{"formula": "cubic CHf", "sg": "Fm-3m", "case": "Sb interstitial migration", "xc": "r²SCAN", "Bader charge on Sb in the most stable configuration [e]": -0.96, "local magnetic moment on Sb in the most stable configuration [μB]": 0, "defect relaxation volume in the ground state [Å³]": 33.0, "d_min(Sb-Hf) in the lowest-energy configuration [angstrom]": 2.57, "d_min(Sb-C) in the lowest-energy configuration [angstrom]": 2.71}
{"formula": "C", "sg": "Fd-3m", "case": "Sb on C's site at the intrinsic stacking fault on (111), charge 0, with its carrier, as in a heavily doped crystal", "xc": "r2SCAN (VASP)", "Q_Bader(Sb), site nearest the fault plane [e]": 1.9, "minimum Sb–C separation for the site nearest the fault plane [angstrom]": 1.897, "distance of the Sb atom from its nominal position when occupying the site nearest the fault plane [angstrom]": 0.01, "antimony Bader net charge away from the fault (bulk-like site) [e]": 1.9, "distance from Sb to its nearest C neighbor in the bulk-like region far from the fault [angstrom]": 1.880, "off-center displacement of Sb far from the fault [angstrom]": 0.01}
{"formula": "zinc-blende GaSb", "sg": "F-43m", "case": "Be on Ga's site, charge -1", "xc": "r²SCAN", "average partial charge from Bader analysis of 4 antimony atoms 2.5 Å away from the defect center [e]": -0.60, "average partial charge from Bader analysis of 12 gallium atoms 4.3 Å away from the defect center [e]": 0.31}
{"formula": "tetragonal Al3Ru2", "sg": "I4/mmm", "case": "vacancy-mediated Sb diffusion, replacing aluminum, with an aluminum-site vacancy as its partner", "xc": "r²SCAN", "Bader charge on Sb in the most stable configuration [e]": 0.31, "local magnetic moment on Sb in the most stable configuration [μB]": 0, "defect relaxation volume in the ground state [Å³]": 0.0, "d_min(Sb-Ru) in the lowest-energy configuration [angstrom]": 2.61, "d_min(Sb-Al) in the lowest-energy configuration [angstrom]": 2.94}